adsorbed WF6 on Ge(111):H with every surface Ge site bearing one H, undissociated, 0.80 molecules/nm² by r2SCAN+rVV10 (remark: the gap nearly closes, so it's sensitive to the cell and method) -> shortest nonbonded W···H distance between adsorbate W and surface H 3.58 Å, largest change in W–F bond distance upon adsorption 0.011 Å